β-Ga<sub>2</sub>O<sub>3</sub>, vacancy-assisted diffusion of substitutional Cl on O sites, charge state +3
functional: r2SCAN meta-GGA
remark: The guest and the vacancy have formal charges of one sign, so they may repel, and be kept together only by the definition; this method missed its lab check
migration barrier along [0 1 0]: 1.92 eV

ZnSe, Al<sub>Zn</sub>-Li<sub>Zn</sub> associate
functional: HSE06 hybrid DFT
binding energy of the complex (energy released on pairing) for Al<sub>Zn</sub><sup>+</sup> + Li<sub>Zn</sub><sup>-</sup> ⇌ (Al<sub>Zn</sub>-Li<sub>Zn</sub>)<sup>0</sup>: 0.42 eV

wurtzite BeO (P6<sub>3</sub>mc), Li<sub>Be</sub>-V<sub>O</sub> associate
functional: PBE0
remark: some electrons of Li_Be–v_O(-4) may be the host's own; Li_Be–v_O(-4) has rearranged away from the named sites; Li_Be–v_O(-4) may not be converged; v_O(-3) has rearranged away from the named sites
binding energy of the complex (energy released on pairing) for Li<sub>Be</sub><sup>-</sup> + V<sub>O</sub><sup>3-</sup> ⇌ (Li<sub>Be</sub>-V<sub>O</sub>)<sup>4-</sup>: -1.32 eV

BaZnSnS4 (Fdd2), Sn on Zn's site, site 16b at 0.11 0.12 0.75
functional: r²SCAN+rVV10 with HSE06 band edges
remark: further charges may be stable
ε(2+/+) − E<sub>v</sub>: 1.49 eV
E<sub>c</sub> − ε(2+/+): 1.93 eV
ε(+/0) − E<sub>v</sub>: 1.58 eV
E<sub>c</sub> − ε(+/0): 1.83 eV

La<sub>5</sub>Ti<sub>4</sub>O<sub>15</sub>(10-10) slab (P-3c1), top layer a half layer of O, then La<sub>2</sub>TiO<sub>2</sub>
functional: r2SCAN meta-GGA
electron work function: 2.39 eV

MgB12C2 (Imma), (010) surface, ending in Mg over BC and, on the other side, ending in BC over B
functional: r2SCAN meta-GGA
average surface energy of the two slab faces: 2.69 J/m^2
mean surface stress (f<sub>xx</sub> + f<sub>yy</sub>)/2 (tension positive): -1.1 N/m

MoS2 (P63/mmc)
functional: r²SCAN+rVV10
out-of-plane distance between a layer's outermost nuclei: 3.11 Å
layer strain upon isolation from the bulk: 0.0 %
basal spacing of the crystal: 6.22 Å
nearest atom-pair distance across the interlayer gap: 3.61 Å

Zn<sub>2</sub>BeO<sub>3</sub> (Imm2), Zn<sub>Be</sub> defect, at the defect's most favorable μ limit
functional: r²SCAN with HSE06 band edges
defect formation energy at the valence band maximum (q = 0): -0.01 eV